DFT results

* Ca2Mg3Zn (R-3m): PBEsol lowest ω_opt(Γ) (< 0 if imaginary) 71.45 1/cm, phonon-limited in-plane resistivity ρab at 300 K 16.40 micro-ohm cm, 300 K lattice-scattering resistivity along c 15.34 micro-ohm cm, electron-phonon coupling constant λ 0.411, electron MFP at 300 K 8.348 nm
* cubic Ba6HfO8 (Fm-3m): r2SCAN lowest ω_opt(Γ) (< 0 if imaginary) 25.45 1/cm, ⟨ε∞⟩ 3.653, orientationally averaged refractive index in the long-wavelength limit 1.911, birefringence (ne − no) 0.000
* tetragonal Ti3Cu4 (I4/mmm): PBEsol lowest ω_opt(Γ) (< 0 if imaginary) 116.0 1/cm
* tetragonal CaAgPtGe2 (I-4m2): PBEsol lowest ω_opt(Γ) (< 0 if imaginary) 41.77 1/cm, phonon-limited in-plane resistivity ρab at 300 K 36.26 micro-ohm cm, 300 K lattice-scattering resistivity along c 21.78 micro-ohm cm, electron-phonon coupling constant λ 0.739, electron MFP at 300 K 4.684 nm